Calculated properties

formula; symmetry; functional; real part ε1 of the complex permittivity for 633 nm light; imaginary dielectric function ε2(633 nm)
Hf5Sn3Se; P63/mcm; r2SCAN; 6.4; 19